Simulation summary

1. C-type yttrium oxide, chlorine–vacancy complex ($\mathrm{Cl_{O}}$–$\mathrm{V_{O}}$), minimum-energy geometry along the jump path: PBEsol (remark: a rival form or path lies close; not checked against measurements) V$_{rel}$ (q = +3, E$_F$ = VBM) 13.6 Å3, relaxation volume ΔV$_{rel}$ of the +3 charge state, Fermi energy at the conduction band edge 25.9 Å3
2. step in which adsorbed C$_2$H$_4$ and adsorbed O react to give adsorbed CH$_2$CH and adsorbed OH on Co(0001): rev-vdW-DF2 (remark: this method missed its lab check) ΔE‡ from the separately adsorbed reactants 1.14 eV
3. an O vacancy in a stack of amorphous ZrO2 between Pt(111) electrodes, 2.1 Å from the electrode's outer plane at interface 1, at a site bonded to 1 Pt + 3 Zr, 9.9×10¹³ per cm²: r2SCAN (remark: one site in one model; includes a wider rearrangement of the stack; not checked against measurements) ΔE$_f$ at the gate-electrode Fermi level, O$_2$ molecules as reference 2.01 eV, scavenging energy for moving this site's O to an interstitial site inside the electrode (negative = favourable) 2.92 eV, reaction energy for moving this site's oxygen atom to the nearer interface (negative = exothermic) 0.49 eV
4. thermal ALD of RhAl on Al/Rh-terminated RhAl(110) from Rh(acac)(CO)2, then Al(C2H5)3, doses: 10 Pa for 2 s then 100 Pa for 10 s, with 5 s purges, acac: acetylacetonate: a mean-field microkinetic model on r2SCAN+rVV10//rev-vdW-DF2 (worse than guessing on published processes) (remark: this model missed its lab check; the model has no sink for the precursor's carbon, so any that stays limits growth; saturation is unsure, as dense layers rebuild the surface; no growth of RhAl, with solid Al2O3 favoured; that may be false, as this functional puts deposition too far uphill; the co-reactant alone keeps depositing its own metal) net per-cycle Al growth at 300 °C 0.00 atoms/nm², net per-cycle Rh growth at 300 °C 0.00 atoms/nm², net per-cycle Al growth at 400 °C 0.00 atoms/nm², net per-cycle Rh growth at 400 °C 0.00 atoms/nm²
5. 3-layer stack of MoSi2N4 in AbBcBbA BcCaCcB CaAbAaC stacking, stacking listed bottom to top, anions in uppercase: r2SCAN+rVV10 (remark: not checked against measurements) energy of the valence band top at the Gamma point measured from the vacuum level above -5.195 eV, projected weight of the highest-energy valence band state on layer 1 from the bottom 89 %, projected weight of the highest-energy valence band state on layer 2 from the bottom 11 %, projected weight of the highest-energy valence band state on layer 3 from the bottom 0.00 %, conduction band edge at K with respect to the vacuum level above the slab -3.560 eV, CBM weight on layer 1 from the bottom 0.00 %
6. CuAu-ordered GaAlAs$_2$, silicon dopant on an arsenic site ($\mathrm{Si_{As}}$), ordered compound, μ$_i$ set to the pure elements: rev-vdW-DF2 with HSE06 band edges (remark: not checked against measurements) defect formation energy E^f for a mid-gap Fermi level 1.32 eV, thermodynamically stable charge state at E$_F$ = E$_{VBM}$ + E$_g$/2 -1 e
7. BF* dissociation to B* and F* on the Mo(321) surface: rev-vdW-DF2 (remark: not checked against measurements) energy of reaction with all species adsorbed separately -0.46 eV
8. gas-phase dissociation GaF3(CO)⁺ (in loosely held pieces) → GaF3⁺ + CO: ωB97M-V//ωB97X-D3(BJ) (remark: not checked against measurements; unsure, as CCSD(T) disagrees; DFT may falsely share the charge between the ion's pieces) E$_{diss}$ at 0 K 1.89 eV
9. bare AlN(10-10), surface Al atom (bonded to 3 N, and to O of the adsorbate; level with the adsorbate-free surface's top heavy atom; Al-N 1.80 to 1.90 Å, Al-adsorbate O 1.86 Å) beside reacted acetic acid (split into C2H3O2 (on Al) and H (on N)), coverage 1.08 per nm²: HSE06 ΔSCF on r2SCAN+rVV10 geometries (remark: its lab check passed, but had no case like this; its calibration, in a metal, may not carry over; other products may be lower) Al 2p3/2 core-electron binding energy (CEBE) from the adsorbate-free substrate's vacuum level on a scale anchored to one measured line 77.86 eV
10. 4H-SiC(0001), with one OH on each top Si atom, after replacing 6.1 OH per nm² by Cl, removal of one surface atom as SiCl4(g), 0.98 nm² cell: r2SCAN+rVV10 (remark: not checked against measurements; an upper bound; on the hexagonally stacked one of this polytype's two terraces; the starting surface has a lower form) energy of removal at the most favourable site found, using surface ligands where any are needed 8.31 eV
11. ZrO$_2$($\bar{1}$11) (monoclinic, hydroxylated, bridging OH at 4.5 nm⁻²), surface Zr atom (bonded to 7 O, and to N of the adsorbate; 1.2 Å below the adsorbate-free surface's top heavy atom) beside the adsorbed product of the step O-H* + SiH2(NEt2)2 → O-SiH2(NEt2)* + HNEt2, 0.75 nm⁻² coverage: r2SCAN ΔSCF on r2SCAN+rVV10 geometries (remark: its lab check passed, but had no case like this; the product may have lower forms; less sure for a transition metal in a compound) Zr 3d5/2 core-level shift with respect to the substrate line 0.39 eV, ΔBE_initial(Zr 3d5/2) vs. substrate peak 0.48 eV, final-state component of the Zr 3d5/2 CLS (referenced to the substrate line) -0.09 eV
12. Si(110):H (1 H per top Si), etch step (*Si)(*SiH)2SiH + HBr(g) → (*Si)(*SiH)2SiBr + H2(g) (HBr replacing H), simulation cell of 1.25 nm²: HSE06-D3(BJ)//r2SCAN+rVV10 (remark: r2SCAN+rVV10 missed its lab check on barriers) reaction barrier measured from the adsorbed initial state 1.25 eV, transition-state energy relative to the separated reactants 1.07 eV, activation energy of the reverse reaction starting from the adsorbed products 1.29 eV
13. rutile TiO$_2$ with 2 Al_Ti and 1 V_O per 8-f.u. cell, most stable configuration found, (110)-oriented film at 50% of the strain needed to lattice-match RuO$_2$, Cm symmetry, axes of the ideal rutile cell (a ≤ b): LDA (remark: the same calculation in PBEsol on the r2SCAN+rVV10 structure missed its lab check) electronic contribution to the permittivity along a 5.70, b-axis optical permittivity 5.70, ε$_∞$ (E ∥ c) 6.55
14. beta-silicon nitride, antimony dopant on a nitrogen site ($\mathrm{Sb_{N}}$), 3-coordinate N site, mean N–Si bond length 1.74 Å, spin-only moments 0 μB (charge +2) and 1 μB (charge +1), charge +2 in a higher-lying local minimum: HSE06 (remark: it has rearranged away from the named sites; one charge is never the lowest (negative U); such barriers missed their lab check, and real ones can be far lower) nonradiative electron capture barrier in the Marcus approximation, charge state +2 before capture 1.34 eV, classical hole capture barrier at charge +1 from the configuration coordinate diagram 0.11 eV, Marcus barrier for valence-band hole capture by the +1 charge state 0.11 eV
15. CH$_2$NH$_2$* → CHNH$_2$* + H* on the Si/Ti-terminated C54-TiSi$_2$(131) surface (lattice parameters a < b < c): r2SCAN+rVV10//rev-vdW-DF2 (remark: the same calculation in rev-vdW-DF2 missed its lab check) intrinsic activation energy of the surface step, from the adsorbed reactant 0.91 eV
16. aqueous [Pt(C2H3O2)(H2O)3]⁺, square planar, singlet, ligand bound by 1 carboxyl O; ligand, in any protonation state: acetate: ωB97M-V/SMD//B3LYP-D4 with no outer waters WBI(Pt–O_carboxyl) 0.46, minimum Pt–water Wiberg bond order 0.32, largest Pt–water Wiberg bond order 0.41